Computed values

At the LAK on r2SCAN geometries level, an O atom (bonded to 2 In, 1 Ga and 1 Zn; 3.90 Å from the defect) at an O vacancy holding one H (charge -1; as H on metal; the missing O was bonded to 2 In, 1 Ga and 1 Zn; nearest metals In at 1.3 Å, In at 2.1 Å, Ga at 2.3 Å, Zn at 2.7 Å and Ga at 3.4 Å) in a-InGaZnO4 (cooling rate 3 K/ps) (remark: such values missed their lab check; a learned potential made the glass; metals trap two of the electrons, and in HSE06 such forms are almost never as stable as charge +1) shows an oxygen-17 quadrupolar coupling C_Q of -3.17 MHz.